{"compound": "clean (100) surface of copper", "system": "reaction Ru(EtCp)2 → C14H17Ru* + H* (by C-H scission; Ru(EtCp)2 = bis(ethylcyclopentadienyl)ruthenium) at a full inhibitor layer of butanethiol (bound by BuSH → C4H9S* + ½ H2; 5.9 per nm²), less one molecule per cell,, at a gas pressure of 10 Pa, in a 1.01 nm² simulation cell", "method": "transition-state theory on rev-vdW-DF2//r2SCAN+rVV10", "remark": "not checked against measurements; a higher saddle may lie on the way; a surface atom is drawn up, over an unknown barrier; assumes that the H is carried off; crowded by its periodic images; the reference layer relaxed to a lower form; with estimated vibrations", "log10 of net reaction events per site per second at 150 °C, disregarding competing reactions": -22.2, "log10 of net reaction events per site per second at 250 °C, disregarding competing reactions": -18.1, "log10 of net reaction events per site per second at 350 °C, disregarding competing reactions": -15.3}
{"compound": "a-SiO₂ slab with 4.1 surface OH per nm²", "system": "reaction Co(CO)3(NO) → Co(CO)2(NO)* + CO at a full inhibitor layer of (dimethylamino)trimethylsilane (bound by SiMe3(NMe2) + H* → SiC3H9* + C2H7N; 2.8 per nm²), less one molecule per cell,, at a gas pressure of 10 Pa, in a 1.45 nm² simulation cell", "method": "transition-state theory on r2SCAN+rVV10", "remark": "not checked against measurements; from a constrained structure, not a true saddle; one patch of a glass that a learned potential made; the slab has a lower form; with estimated vibrations", "Arrhenius activation energy of the reaction from the adsorbed state at 250 °C [eV]": 1.70, "log10(ν / s⁻¹) of the reaction out of the adsorbed state at 250 °C": 13.6, "log10(k/s⁻¹) from the adsorbed state at 250 °C": -2.8, "decadic logarithm of the reverse reaction rate constant, k in s⁻¹, at 250 °C": 9.5, "log10 of the reactive sticking probability at 250 °C": -14.8}
{"compound": "a-HfO₂ slab with 6.7 surface OH per nm²", "system": "reaction HfCl4 → HfCl3* + Cl* at a full inhibitor layer of methanethiol (bound by MeSH + OH* → CH3S* + H2O; 3.3 per nm²), less one molecule per cell,, slab cell with a surface area of 1.19 nm²", "method": "HSE06-D3(BJ)//r2SCAN+rVV10", "remark": "not checked against measurements; one patch of a glass that a learned potential made", "E_TS relative to the separated reactants [eV]": -1.26, "ΔE_TS, inhibited minus uninhibited surface, each at its best site [eV]": 1.11, "reaction energy before product desorption, relative to the separated reactants [eV]": -1.90}
{"compound": "clean (0001) surface of cobalt", "system": "reaction [C5H14NSi]* + CoCp(CO)2 → C5H5* + [C5H14NSi]Co(CO)2* (CoCp(CO)2 = dicarbonyl(cyclopentadienyl)cobalt) at a full inhibitor layer of (dimethylamino)trimethylsilane (bound by SiMe3(NMe2) → SiC5H14N* + ½ H2; 2.0 per nm²), less one molecule per cell,, slab cell with a surface area of 1.47 nm²", "method": "rev-vdW-DF2//r2SCAN+rVV10", "remark": "not checked against measurements; from a constrained structure, not a true saddle", "E_TS relative to the separated reactants [eV]": -0.09, "ΔE‡ (from the adsorbed state) [eV]": 2.63}
{"compound": "amorphous Ta₂O₅ with 4.7 OH/nm² after ruthenocene reacts as O-H* + RuCp2 → O-Ru(C₅H₅)* + CpH", "system": "reaction Ru(C5H5)* + H2 → RuH(C5H5)* + H* (with that H on an atom that held the fragment), at a gas pressure of 10 Pa, in a 1.27 nm² simulation cell", "method": "transition-state theory on r2SCAN+rVV10", "remark": "not checked against measurements; a bond of the adsorbed molecule is much longer than in the gas; one patch of a glass that a learned potential made; the adsorbed and transition states count from slightly different forms of the surface; the slab has a lower form", "Arrhenius activation energy of the reaction from the adsorbed state at 250 °C [eV]": 1.19, "log10(ν / s⁻¹) of the reaction out of the adsorbed state at 250 °C": 13.0, "log10(k/s⁻¹) from the adsorbed state at 250 °C": 1.5, "base-10 logarithm of the per-site forward rate in s⁻¹ at 250 °C, assuming no reverse reaction": -4.7}
{"compound": "amorphous Si₃N₄ with surface densities of 4.3 NH₂ and 4.3 NH per nm²", "system": "tetrakis(dimethylamido)hafnium adsorbed on a full inhibitor layer of benzoic acid (bound by PhCOOH + NH2* → C7H5O2* + NH3; 4.3 per nm²), less one molecule per cell,, at a gas pressure of 10 Pa, in a 1.16 nm² simulation cell", "method": "transition-state theory on rev-vdW-DF2//r2SCAN+rVV10", "remark": "not checked against measurements; one patch of a glass that a learned potential made; the slab has a lower form; with estimated vibrations", "log10 of the equilibrium fractional coverage of the molecular (non-dissociated) precursor state at 250 °C, ignoring its reactions": -9.8}
{"compound": "clean TiN(100) surface", "system": "reaction [C5H7N2]* + Mo(CO)6 → [C5H7N2]Mo(CO)5* + CO at a full inhibitor layer of 1,3-dimethylimidazol-2-ylidene (bound by IMe → C5H7N2* + ½ H2; 3.4 per nm²), slab cell with a surface area of 1.78 nm²", "method": "optB88-vdW//r2SCAN+rVV10", "remark": "not checked against measurements; from a constrained structure, not a true saddle; its electronic state is in doubt; the adsorbed precursor is ionized, so this holds only at about one per cell", "ΔE‡ (from the adsorbed state) [eV]": 3.50}
{"compound": "Ru(0001), with a quarter layer of O in hcp hollows (2×2)", "system": "reaction [C4H9S]* + MoO2Cl2 → Cl* + [C4H9S]MoO2Cl at a full inhibitor layer of butanethiol (bound by BuSH → C4H9S* + ½ H2; 5.7 per nm²), 1.76 nm² cell", "method": "r2SCAN+rVV10", "remark": "not checked against measurements; from a constrained structure, not a true saddle; the top may be a constrained point on the way into the layer", "E_TS relative to the separated reactants [eV]": 1.45}